{"compound": "α-Al2O3", "space_group": "R-3c", "system": "Hg on Al's site, net spin 1 μB at charge +2 and 2 μB at charge +1", "method": "HSE06 + one-dimensional multiphonon theory", "remark": "other routes probably dominate; depends on where the coupling is taken; such values missed their lab check badly, and real capture can be far faster", "direct multiphonon-emission cross section for valence-band hole capture at 300 K, q = +1 [cm²]": 3.9e-22, "direct multiphonon-emission cross section for valence-band hole capture at 150 K, q = +1 [cm²]": 3.6e-23, "direct multiphonon-emission cross section for valence-band hole capture at 450 K, q = +1 [cm²]": 1.4e-21, "Cp (300 K, direct multiphonon capture, defect charge q = +1 before capture) [cm³/s]": 3.1e-15, "activation energy of the hole capture cross section near 300 K for charge state +1 [eV]": 0.09}